Calculated properties

Sr3SnTi2O9 in P4/mmm was studied in MACE-MPA-0 (machine-learned potential), where its formation enthalpy equals -2.97 eV per atom.
GaAl5As6 in Pmm2 (+2% uniaxial strain along [010]) was studied in PET-OMAD-S (machine-learned potential), where its mean atomic volume equals 23.1 Å³/atom.